DFT results

A missing Hf atom paired with a missing O atom in polar orthorhombic HfO2 in No. 29 was studied in r2SCAN meta-GGA (remark: the host may rearrange around v_Hf–v_O(0)), where its transition level above valence band (0/-2) equals 0.62 eV.
Within r²SCAN with HSE06 band edges, a missing Ge atom in tetragonal BGeLiO4 in No. 82 is found to have a transition level above valence band (+4/+3) of 0.20 eV, a transition level below conduction band (+4/+3) of 6.58 eV, a transition level above valence band (+3/+2) of 0.94 eV, a transition level below conduction band (+3/+2) of 5.84 eV, a transition level above valence band (+2/+1) of 1.79 eV and a transition level below conduction band (+2/+1) of 5.00 eV.
Substitutional C on the O site in triclinic B2Mg2O5 in No. 2 (2i Wyckoff site with reduced coordinates (0.06, 0.86, 0.3)) was studied in HSE06 hybrid DFT (remark: further charges may be stable), where its transition level above valence band (+4/+2) equals 1.25 eV, its transition level below conduction band (+4/+2) equals 5.92 eV, its transition level above valence band (+2/+1) equals 1.98 eV, its transition level below conduction band (+2/+1) equals 5.20 eV, its transition level above valence band (+1/0) equals 2.29 eV and its transition level below conduction band (+1/0) equals 4.88 eV.
Within r²SCAN+rVV10 with HSE06 band edges, F on Se's site in CuGaTeSe in Cc is found to have a transition level above valence band (+1/-1) of 0.59 eV and a transition level below conduction band (+1/-1) of 0.77 eV.
Substitutional Al on the Zn site in monoclinic AgInSe3Zn in No. 8 was studied in r²SCAN+rVV10 with HSE06 band edges, where its transition level above valence band (+1/0) equals 0.94 eV and its transition level below conduction band (+1/0) equals 0.01 eV.
Within r²SCAN+rVV10 with HSE06 band edges, substitutional Mg on the Al site in zinc-blende AlSb is found to have a transition level above valence band (0/-1) of 0.06 eV and a transition level below conduction band (0/-1) of 1.71 eV.
Se on Sb's site in MgTa2Ir3Sb3 in Cc (site 4a at 0.27 0.42 0.75) was studied in r²SCAN with HSE06 band edges, where its transition level above valence band (+1/0) equals 1.22 eV and its transition level below conduction band (+1/0) equals 0.30 eV.
The H interstitial in tetragonal ordered Mg0.5Zn0.5Se in No. 115 was studied in HSE06 hybrid DFT, where its transition level above valence band (+1/-1) equals 1.88 eV and its transition level below conduction band (+1/-1) equals 1.06 eV.